Computed values

Formula & Symmetry & System & Theory & Result \\
\hline
cubic cesium iodide (CsI) & Fm-3m & temperature: 300 & PET-OMAD, anharmonic (SCPH) (on a structure that the potential relaxed and DFT didn't) & lowest static phonon frequency in the supercell at 300 K (SCPH, machine-learned potential) 11 cm^-1; static frequency of the softest cell-doubling mode at 300 K (SCPH, machine-learned potential) 18 cm^-1; static frequency of the lowest-lying zone-centre optic mode, provided it is polar, at 300 K by SCPH with a machine-learning interatomic potential 52 cm^-1; σ^A(300 K) from SCPH using an ML potential 0.47; F_vib(300 K, SCPH, MLIP) -122.9 meV per atom; SCPH stabilisation temperature with a machine-learned force field 0.0 K \\
cubic perovskite caesium germanium iodide & - & temperature: 300 & PET-MAD, anharmonic (SCPH) (on a structure that the potential relaxed and DFT didn't) & lowest static phonon frequency in the supercell at 300 K (SCPH, machine-learned potential) -23 cm^-1; static frequency of the softest cell-doubling mode at 300 K (SCPH, machine-learned potential) -7 cm^-1; static frequency of the lowest-lying zone-centre optic mode, provided it is polar, at 300 K by SCPH with a machine-learning interatomic potential -23 cm^-1; σ^A(300 K) from SCPH using an ML potential 0.86 \\
tetragonal Sn4MgTe5 & I4/m & temperature: 300 & PET-OMAD, anharmonic (SCPH) (on a structure that the potential relaxed and DFT didn't) & lowest static phonon frequency in the supercell at 300 K (SCPH, machine-learned potential) 21 cm^-1; static frequency of the softest cell-doubling mode at 300 K (SCPH, machine-learned potential) 27 cm^-1; σ^A(300 K) from SCPH using an ML potential 0.33; F_vib(300 K, SCPH, MLIP) -71.9 meV per atom; SCPH stabilisation temperature with a machine-learned force field 0.0 K \\
cubic InTlCl2 & Fm-3m & temperature: 300 & PET-OMat, anharmonic (SCPH) (on a structure that the potential relaxed and DFT didn't) & lowest static phonon frequency in the supercell at 300 K (SCPH, machine-learned potential) -11 cm^-1; static frequency of the softest cell-doubling mode at 300 K (SCPH, machine-learned potential) -11 cm^-1; static frequency of the lowest-lying zone-centre optic mode, provided it is polar, at 300 K by SCPH with a machine-learning interatomic potential 14 cm^-1; σ^A(300 K) from SCPH using an ML potential 0.77 \\
antiperovskite Ca3SbN & - & temperature: 300 & PET-MAD, anharmonic (SCPH), on a structure that the potential relaxed and DFT didn't & lowest static phonon frequency in the supercell at 300 K (SCPH, machine-learned potential) 55 cm^-1; static frequency of the softest cell-doubling mode at 300 K (SCPH, machine-learned potential) 74 cm^-1; static frequency of the lowest-lying zone-centre optic mode, provided it is polar, at 300 K by SCPH with a machine-learning interatomic potential 116 cm^-1; σ^A(300 K) from SCPH using an ML potential 0.20; F_vib(300 K, SCPH, MLIP) -9.8 meV per atom; SCPH stabilisation temperature with a machine-learned force field 0.0 K \\
rhombohedral AgNaBr2 & R-3m & temperature: 300 & PET-OMAD, anharmonic (SCPH) (on a structure that the potential relaxed and DFT didn't) & lowest static phonon frequency in the supercell at 300 K (SCPH, machine-learned potential) 18 cm^-1; static frequency of the softest cell-doubling mode at 300 K (SCPH, machine-learned potential) 31 cm^-1; σ^A(300 K) from SCPH using an ML potential 0.48; F_vib(300 K, SCPH, MLIP) -69.5 meV per atom; SCPH stabilisation temperature with a machine-learned force field 0.0 K \\
orthorhombic SnAl2As2 & Pnma & temperature: 300 & PET-MAD, anharmonic (SCPH), on a structure that the potential relaxed and DFT didn't & lowest static phonon frequency in the supercell at 300 K (SCPH, machine-learned potential) 18 cm^-1; static frequency of the softest cell-doubling mode at 300 K (SCPH, machine-learned potential) 18 cm^-1; lattice anharmonicity σ for thermal plus zero-point displacements at 300 K by SCPH with a machine-learning force field 0.19; F_vib(300 K, SCPH, MLIP) -9.9 meV per atom; SCPH stabilisation temperature with a machine-learned force field 0.0 K \\
LiLaBe4C4 & P4/mmm & temperature: 300 & PET-OMat, anharmonic (SCPH), on a structure that the potential relaxed and DFT didn't & lowest static phonon frequency in the supercell at 300 K (SCPH, machine-learned potential) -7 cm^-1; static frequency of the softest cell-doubling mode at 300 K (SCPH, machine-learned potential) -7 cm^-1; σ^A(300 K) from SCPH using an ML potential 0.30; F_vib(300 K, SCPH, MLIP) 70.3 meV per atom; SCPH stabilisation temperature with a machine-learned force field 380 K \\